{"formula": "zinc-blende gallium(III) phosphide", "sg": "#216", "case": "complex formed by sulfur incorporated on the phosphorus sublattice and sulfur incorporated on the phosphorus sublattice, charge state +1, total spin 1/2, approximate point group C2v", "xc": "DD-PBE0 on HSE06 geometries", "remark": "this charge is never the stable one", "combined contribution of all gallium atoms to the net spin magnetisation [electrons]": 0.52, "combined contribution of all phosphorus atoms to the net spin magnetisation [electrons]": 0.28, "combined contribution of all sulfur atoms to the net spin magnetisation [electrons]": 0.20}
{"formula": "(101)-oriented alpha-cristobalite SiO2 with 4.9 Q3 Si-OH surface sites per nm²", "case": "band of the antisymmetric Hf-O stretch of O bonded to C and Hf (one mode per cell) at the reacting site after the step O-Hf(OMe)3* → O-HfH(OMe)2* + H2C=O (earlier: Hf(OMe)4 monomer binds at O-H and loses OMe as MeOH), slab model with a cell area of 1.6 nm²", "xc": "r2SCAN+rVV10", "remark": "not checked against measurements; the product may have lower forms; less sure, as it couples to atoms that were held", "infrared intensity per cell for polarization perpendicular to the surface [km/mol]": 1.0}
{"formula": "bare W(110)", "case": "band of the antisymmetric deformation of CH3 bonded to C (4 modes per cell) at the reacting site after the step Ru(dmbd)(CO)3 → Ru(dmbd)(CO)2* + CO* (dmbd = 2,3-dimethylbutadiene), 1.1 nm² cell", "xc": "r2SCAN+rVV10", "remark": "the product may have lower forms", "proportion of the band due to the named motion [%]": 67}
{"formula": "gas-phase protolysis Ru(Me-amd)2(CO)2 + HN(CH3)2 → Ru(N(CH3)2)(Me-amd)(CO)2 + HMe-amd", "case": "HMe-amd: N,N'-dimethylacetamidine, Me-amd: N,N'-dimethylacetamidinate", "xc": "transition-state theory with Eckart tunneling on PBE0-D3(BJ)//ωB97X-D3(BJ) (ωB97X-V for some structures)", "remark": "the same calculation in ωB97M-V missed its lab check on rates; in ωB97M-V at 300 °C it's limited by the products' separation, so only an upper bound; overstated, as the saddle lies below the reactants", "log₁₀[k∞(100 °C)/(cm³ molec⁻¹ s⁻¹)]": -23.5, "log₁₀[k∞(200 °C)/(cm³ molec⁻¹ s⁻¹)]": -20.1, "log₁₀[k∞(300 °C)/(cm³ molec⁻¹ s⁻¹)]": -17.9, "log₁₀[k∞(400 °C)/(cm³ molec⁻¹ s⁻¹)]": -16.3}
{"formula": "trinickel silicide", "sg": "#221", "case": "silver incorporated on the nickel sublattice", "xc": "PBEsol on r2SCAN geometries", "remark": "not checked against measurements", "Ag impurity formation energy, referenced to bulk Ag and bulk Ni [eV]": 1.79}
{"formula": "the second intermediate in the aqueous cleavage of the Hf-O bond of Hf(OH)3-OHf(OH)3 (a cluster model of HfO2) by HF2⁻", "case": "no further explicit waters, etchant at 1 mol/L, a path on which the metal first binds the new group; at this point: with the bond whole and a new group other than water on the metal", "xc": "ωB97M-V/SMD//B3LYP-D4", "WBI(Hf–O_leaving)": 0.88}
{"formula": "rhombohedral BTO", "sg": "#160", "case": "rhodium incorporated on the barium sublattice", "xc": "r2SCAN with HSE06 band edges", "remark": "a further charge may be stable", "highest stable defect charge state [e]": 3, "lowest stable charge state [e]": -1}
{"formula": "dissociation of adsorbed HCOOH into adsorbed HCOO and H on F-precovered Rh(111) (9.9 F atoms per nm²)", "case": "periodic surface cell of 1.01 square nanometres", "xc": "harmonic transition-state theory on rev-vdW-DF2", "remark": "this method missed its lab check on clean surfaces' barriers; the barrier may be too high, as the path starts above the reactants' lowest state; any barrier to entering the layer is left out", "log10 γ (reaction probability per gas-phase collision with the surface, no blocking by the layer, 300 °C)": -4.5}
{"formula": "Si dangling bond (backed by three C) with N in place of the Si near the interface of SiO2 on the polar faces of 4H-SiC (model 3)", "case": "0.7 Å into the 4H-SiC from its (0001) silicon-face interface with SiO2 (interface 1)", "xc": "DFT-r2SCAN", "remark": "one site in one model; not checked against measurements", "passivation reaction energy (negative if exothermic) exchanging atoms with N2 molecules and Si (Fermi level at mid-gap of 4H-SiC) [eV]": 3.06}
{"formula": "atomic I adsorbed on Ru(0001) precovered with 9.8 O per nm²", "case": "1.02 nm² cell", "xc": "RPBE//rev-vdW-DF2", "remark": "the same calculation in rev-vdW-DF2 missed its lab check on clean surfaces", "energy of adsorption (negative = exothermic) [eV]": -2.07, "coverage-induced change in adsorption energy from the clean surface (positive if weaker) [eV]": 0.91}
{"formula": "sandwich of non-crystalline Al2O3 between tungsten (110) slabs enriched in oxygen by 6.2 atoms per nm²", "case": "O atom (bonded to 2 Al at 1.84 to 1.88 Å and 2 W at 2.14 to 2.23 Å; 2.8 Å from the defect's centre; 1.7 Å into the amorphous Al2O3 from the electrode's outer plane) at H on O's site (1.5 Å into the amorphous Al2O3 from the electrode's outer plane) in a stack", "xc": "LAK ΔSCF on r2SCAN geometries", "remark": "atoms' shifts narrowly missed their lab check; one small model of the interface; the stack has a lower, rebuilt form; includes a wider rearrangement of the stack; atoms move off their sites", "XPS binding-energy shift of O 1s from the same atom's defect-free value [eV]": 0.75}
{"formula": "diamond cubic Si", "sg": "Fd-3m", "case": "Au on Si's site next to a vacancy of Si, in its lowest form at each charge", "xc": "DFT-HSE06", "minimum principal component of the elastic dipole tensor, charge state -1, Fermi level at the valence band maximum (positive for expansion) [eV]": -32.1, "intermediate principal value of the elastic dipole tensor (positive = expansive) for charge state -1, Fermi level at the VBM [eV]": -14.1, "elastic dipole tensor, max. principal value (q = -1, EF at VBM, > 0 for expansion) [eV]": -14.1}